Calculated properties

Compound, Space group, System, Functional, Remark, E_surf [J m-2]
Al₅S₈, No. 216, "(001) surface plane, 14.7 Å slab", SevenNet-0 (machine-learned potential), -, 0.06
Br₂ClTl₃, No. 71, "(001) surface plane, 13.7 Å slab", DFT (PBEsol), -, 0.16
MgSnN₂ (magnesium tin nitride), No. 122, "(110) surface plane, 8.5 Å slab", r2SCAN meta-GGA, -, 1.81
Ru₃Ti₅, No. 123, "(110) surface plane, 8.6 Å slab", SOGGA, doubtful: it includes the strain energy of another functional's geometry, 2.56
Ga₃Ir₂Pd, No. 123, "(110) surface plane, 8.2 Å slab", DFT (PBEsol), -, 1.58
GePdTi, No. 187, "(112̄0) surface plane, 10.6 Å slab", SevenNet-l3i5 (machine-learned potential), -, 1.28
CdZn3Te4, R3m, "(11-20) surface, 4.4 Å film", PBEsol+D3, doubtful: it includes the strain energy of another functional's geometry, 0.42
Au₆CrPd₅, No. 71, "(001) surface plane, 17.9 Å slab", PET-OMat-S (machine-learned potential), not the ground state, 1.16
Al₅Se₈, No. 216, "(001) surface plane, 15.6 Å slab", HSE06 hybrid DFT, doubtful: it includes the strain energy of another functional's geometry, 0.04
BaSr5O6, C2/m, "(010) surface, 5.5 Å film", rigid-ion Morse (force field), -, 1.14
FeMo₄Nb₅, No. 123, "(101) surface plane, 9.3 Å slab", SevenNet-0 (machine-learned potential), -, 2.82
Ag₂KRbTe₂, No. 164, "(112̄0) surface plane, 7.1 Å slab", r2SCAN meta-GGA, -, 0.35
Te₃Ti₂, No. 12, "(100) surface plane, 12.0 Å slab", PET-OMat-S (machine-learned potential), -, 0.07
TlInF3, C2/m, "(110) surface, 16.7 Å film", r2SCAN meta-GGA, -, 0.25
MoTa₂, No. 139, "(110) surface plane, 9.1 Å slab", r2SCAN meta-GGA, -, 2.70
ordered Ge₀.₅Si₂.₅C, No. 156, "(112̄0) surface plane, 5.0 Å slab", PET-OMAD-S (machine-learned potential), -, 0.92
zinc-blende cadmium selenide, No. 216, "(110) surface plane, 6.5 Å slab", r2SCAN meta-GGA, -, 0.39
Fe2PdNi, I4/mmm, "(100) surface, 9.0 Å film", DFT (PBEsol), -, 2.45
B₂CCeRh₂, No. 139, "(100) surface plane, 3.8 Å slab", PET-OMat-S (machine-learned potential), -, 1.67
Cd₂HgMg₂Te₅, No. 44, "(100) surface plane, 6.9 Å slab", MS0, doubtful: it includes the strain energy of another functional's geometry, 0.30
MoTi₄, No. 87, "(100) surface plane, 7.2 Å slab", r²SCAN+rVV10, -, 2.62
NiSiZr, No. 139, "(001) surface plane, 12.9 Å slab", optB86b-vdW, doubtful: it includes the strain energy of another functional's geometry, 2.05
Al₄Mo₂Sc, No. 139, "(101) surface plane, 4.1 Å slab", DFT (PBEsol), -, 1.82
W2Al, P-3m1, "(11-20) surface, 8.9 Å film", r2SCAN meta-GGA, -, 2.69